crystal & space group & theory & result & measured \\
\hline
Zn$_4$Pd$_5$Sc & P4/mmm, #123 & r2SCAN & interband ε2 (0.5 eV) 81; interband ε2 (0.75 eV) 41; interband ε2 (1 eV) 24; interband ε2 (1.25 eV) 17; interband ε2 (1.5 eV) 14; interband ε2 (2 eV) 9.8 & - \\
Ga$_3$O$_7$P & R3m, #160 & HSE06 & theoretical band gap 5.4 eV & - \\
Tl$_2$Cs$_3$Br$_5$Cl$_2$ & I4/mmm, #139 & r²SCAN+rVV10 & reflectance (450 nm) 9 %; reflectance (550 nm) 11 %; reflectance (633 nm) 8 %; reflectance (650 nm) 7 % & - \\
AlGaAuCa & Amm2, #38 & r2SCAN & field gradient Vzz (Ga) 2.38 ×10²¹ V/m²; field gradient's asymmetry (Ga) 0.84; quadrupole coupling size (Ga) 9.85 MHz; highest NQR line (Ga) 5.48 MHz; field gradient Vzz (Al) 1.51 ×10²¹ V/m²; field gradient's asymmetry (Al) 0.88 & - \\
orthorhombic CuBa$_2$Tl$_2$O$_6$ & Cmce, #64 & r2SCAN & bulk over shear modulus 1.94; longitudinal sound speed 4.06 km/s; transverse sound speed 2.25 km/s; mean sound speed 2.50 km/s; Debye temperature 295 K; minimum lattice thermal conductivity 0.75 W/(m K) & CuBa2Tl2O6 (Tl-2201): Debye temperature 238 K (polycrystal, calorimetric, low-temperature limit, low-temperature specific heat) \\
NbTiCAs & P6$_3$mc, #186 & r2SCAN & plasma frequency 2.55 eV; rms Fermi velocity 4.12 ×10⁵ m/s; resistivity times mean free path 35.6 ×10⁻¹⁶ Ω m²; lowest plasma frequency 2.46 eV; highest plasma frequency 2.72 eV; resistivity times mean free path along best axis 35.5 ×10⁻¹⁶ Ω m² & - \\
IrSc$_3$Y$_3$Te$_2$ & P$\bar{6}$2m, #189 & r2SCAN & hydrostatic bulk modulus 70.3 GPa & - \\
C$_{12}$H$_{14}$AgF$_6$N$_6$P & C2/c, #15 & r²SCAN+rVV10 & net magnetic moment 0.0 μB per atom & - \\
VTi$_2$Mg$_3$N$_6$ & P$\bar{1}$, #2 & r2SCAN & elastic constant (C24) -2.9 GPa; elastic constant (C25) 2.1 GPa; elastic constant (C26) -2.0 GPa; elastic constant (C34) 8.5 GPa; elastic constant (C35) 10.2 GPa; elastic constant (C36) 9.0 GPa & - \\
PbSr$_5$S$_6$ & C2/m, #12 & r²SCAN+rVV10 & electrons per atom (filled shells, Pb 6s) 2.0; band centre from the valence band top (filled shells, Pb 6s) -6.25 eV; electrons per atom (filled shells, Pb 6p) 1.6; electrons per atom (filled shells, S 3p) 5.4; band centre from the valence band top (filled shells, S 3p) -1.35 eV & - \\
VNi12Sb3 & P4/mmm & r2SCAN & nearest neighbours (Ni–Ni) 2.46 Å; nearest neighbours (V–Ni) 2.46 Å; nearest neighbours (Ni–Sb) 2.59 Å & - \\
Pb$_3$TlCa$_4$ & P4/mmm, #123 & r2SCAN & mean Bader charge (Ca) 1.33 e; mean Bader charge (Tl) -1.26 e; mean Bader charge (Pb) -1.36 e & - \\